Compound; Symmetry; System; Functional; Planar fault energy [mJ/m²]
beryllium telluride; F-43m; intrinsic stacking fault (ISF) on (111); LDA on r²SCAN geometries; 16.8